Simulation summary

orthorhombic ScPtZn (Cmcm), (010)-oriented surface, terminated by a half layer of Zn over Pt; DFT (r2SCAN); outward shift δz of outer Zn atoms with respect to mid-slab -0.05 Å
A15 V3Si (Pm-3n), dilute Au solute; DFT (r2SCAN) (remark: it replaces Si); solution energy E$_{sol}$ at solute saturation -0.08 eV; volume change ΔV 5.3 Å³ per solute atom
orthorhombic HgCdSe$_2$ (Pmn2$_1$), (010)-oriented surface, terminated by a half layer of HgSe over HgSe, from the bulk band edges; r2SCAN+rVV10; electron affinity (EA) 5.50 eV
tetragonal AgGa$_2$AsSe$_2$ (I$\bar{4}$m2), oxygen substitutional on arsenic, Δμ at the growth limit of lowest defect ΔH$_f$; r2SCAN+rVV10 with HSE06 band edges; energy of defect formation with the Fermi level at the gap centre 2.08 eV